formula	case	method	effective coordination number of holmium	mean bond length around Ho [Å]	effective coordination number of hafnium	mean bond length around Hf [Å]	effective coordination number of oxygen	mean bond length around O [Å]
antipolar orthorhombic (Pbca) HfO2 with Ho on 12.5% of the cation sites and compensating vacancies on 3.12% of the O sites	stress-free, one quasi-random Hf28Ho4O62 cell	r²SCAN+rVV10	6.7	2.283	6.6	2.126	3.4	2.137